When the MoC-gated HfO$_{2}$/SiO$_{2}$ (2.5 nm/0.7 nm) dielectric stack with 1 Sc on cap-plane sites is calculated with PBE, the work of separation is 2.88 J/m².
We ran PBE on HfN/HfO$_{2}$ (2.4 nm)/SiO$_{2}$ (0.5 nm) with 2 C and 1 N in the oxygen plane and found that its work of separation is 8.34 J/m².
We ran PBE on Ru Σ7(21$\bar{3}$0) GB + Ta and found that its work of separation is 5.17 J/m², its ΔE$_{seg}$ is -1.12 eV per solute, its embrittlement potency is -0.391 eV per solute and its segregation energy of the least strongly bound solute atom is -1.12 eV.
When an A-type NiSi$_{2}$ contact on silicon doped to 2.5 × 10²⁰ cm⁻³ with 1/3 monolayer of indium in atomic plane 2 is calculated with PBEsol, the work of separation is 2.54 J/m² and the Fermi level depth in the slab's bands is 0.0039 eV.